## tetragonal InLiO in P4/mmm, No. 123, P = 7.5 GPa
PW91 results
electronic density of states near the Fermi level (within about 0.2 eV): 0.142 states/eV per atom

## tetragonal YPt₂AlP in P4/nmm, No. 129
r2SCAN meta-GGA results
electronic density of states near the Fermi level (within about 0.2 eV): 0.567 states/eV per atom

## IrNiSi2 in Pmm2, +2% biaxial strain in the (001) plane, other dimensions held
DFT (PBE) results
electronic density of states near the Fermi level (within about 0.2 eV): 0.298 states/eV per atom
⟨vF⟩: 5.285 10⁵ m/s

## monoclinic Co₂Ni₂PtSi₃ in Pm, No. 6
DFT (PBEsol) results
electronic density of states near the Fermi level (within about 0.2 eV): 0.691 states/eV per atom
spin polarisation near the Fermi level: -15.62 %
largest single-site spin moment (m_max): 0.807 μB

## In2PSb in R3m, at 4 GPa
optB88-vdW results
remark: doubtful
electronic density of states near the Fermi level (within about 0.2 eV): 0.053 states/eV per atom

## orthorhombic SnSi₂CGe₂ in Imm2, No. 44, +1.5% shear deformation between [001] and [100]
WC results
electronic density of states near the Fermi level (within about 0.2 eV): 0.223 states/eV per atom
strain energy per atom: 0.552 meV atom⁻¹
shearing stress: 0.634 GPa

## TaSnTe₄, nanosheet, in-plane εxx = εyy = +2%
DFT (PBE) results
remark: doubtful
electronic density of states near the Fermi level (within about 0.2 eV): 0.321 states/eV per atom

## cubic BaCd₃O₄ in Pm-3m, No. 221
DFT (PBE) results
electronic density of states near the Fermi level (within about 0.2 eV): 0.143 states/eV per atom

## cubic Mg₂Sn
LAK results
electronic density of states near the Fermi level (within about 0.2 eV): 0.058 states/eV per atom

## Hf5C4N in R-3m, +3.6% biaxial strain in the (0001) plane
DFT (PBEsol) results
electronic density of states near the Fermi level (within about 0.2 eV): 0.148 states/eV per atom
strain energy per atom: 51.49 meV atom⁻¹
mean biaxial stress (tension positive): 18.11 GPa

## cubic SnS₂ in Fm-3m, No. 225
DFT (PBE) results
electronic density of states near the Fermi level (within about 0.2 eV): 0.932 states/eV per atom

## tetragonal Pb₃GeSn₂ in I-4m2, No. 119, P = 3 GPa
DFT (PBEsol) results
electronic density of states near the Fermi level (within about 0.2 eV): 0.163 states/eV per atom